Crystal & Space group & Case & Method & Remark & Result \\
\hline
Ca₃MgO (calcium magnesium oxide) & Pm3̄m, no. 221 & - & r²SCAN+rVV10 & - & DOS within ~0.2 eV of EF 0.503 states/eV per atom \\
Cu₄ZnGe (copper zinc germanide) & P1̄, no. 2 & - & SOGGA11 & - & DOS within ~0.2 eV of EF 0.274 states/eV per atom \\
BaCaMn4Bi4 & Pm & - & WC & not the ground state & DOS within ~0.2 eV of EF 0.670 states/eV per atom; spin polarization near EF -11.44 %; maximum spin magnetic moment on a single atom 3.458 Bohr magnetons \\
intermetallic Cd₂LaNi & Cmcm, no. 63 & uniaxially strained by -0.75% along [010] & r2SCAN & - & DOS within ~0.2 eV of EF 0.464 states/eV per atom; elastic strain energy 0.465 meV atom⁻¹; uniaxial normal stress (compression negative) -0.747 GPa \\
AgHgAl2O4 & P-6m2 & on the lattice of AgAuAl2O4 & HSE06 & - & DOS within ~0.2 eV of EF 0.181 states/eV per atom \\
TiNbC₂ (titanium niobium carbide) & P4/mmm, no. 123 & - & r²SCAN+rVV10 & - & DOS within ~0.2 eV of EF 0.304 states/eV per atom; Fermi-surface average of vF 6.785 10⁵ m/s \\
FeNi2Te4 & C2/m & +1% biaxial strain in the (100) plane & r2SCAN & - & DOS within ~0.2 eV of EF 0.635 states/eV per atom; spin polarization near EF -17.77 %; maximum spin magnetic moment on a single atom 2.033 Bohr magnetons \\
intermetallic Hf₄MnRh₃ & P4/mmm, no. 123 & uniaxially strained by +1.6% along [110] & PBEsol & - & DOS within ~0.2 eV of EF 0.656 states/eV per atom; elastic strain energy 1.331 meV atom⁻¹; uniaxial normal stress (compression negative) 1.512 GPa \\
Sr₂Pt₃ZnGe₄ (strontium platinum zinc germanide) & P4̄m2, no. 115 & - & r2SCAN & - & DOS within ~0.2 eV of EF 0.388 states/eV per atom \\
intermetallic Ag₆Cu & C2/m, no. 12 & +5.4% shear deformation between [100] and [010] & PBEsol & doubtful & DOS within ~0.2 eV of EF 0.249 states/eV per atom \\
VTe2 & P63mc & +1.5% biaxial strain in the (0001) plane & r²SCAN+rVV10 & - & DOS within ~0.2 eV of EF 0.734 states/eV per atom; spin polarization near EF 74.35 %; maximum spin magnetic moment on a single atom 1.630 Bohr magnetons \\
K2CuTlF6 & Fm-3m & - & PBEsol & - & DOS within ~0.2 eV of EF 0.265 states/eV per atom; spin polarization near EF -71.04 %; maximum spin magnetic moment on a single atom 0.275 Bohr magnetons \\
PtTaF₆ (platinum tantalum fluoride) & C2/m, no. 12 & - & r²SCAN+rVV10 & - & DOS within ~0.2 eV of EF 0.489 states/eV per atom \\
Nb₆WSi (niobium tungsten silicide) & Pm3̄, no. 200 & - & r²SCAN+rVV10 & - & DOS within ~0.2 eV of EF 0.661 states/eV per atom \\
intermetallic MnPd₂Li & Fm3̄m, no. 225 & - & TM & - & DOS within ~0.2 eV of EF 0.263 states/eV per atom; Fermi-surface average of vF 7.292 10⁵ m/s; spin polarization near EF -4.99 %; maximum spin magnetic moment on a single atom 3.902 Bohr magnetons \\
Zr3Rh2Cu & P4/mmm & - & PBEsol & - & DOS within ~0.2 eV of EF 0.795 states/eV per atom \\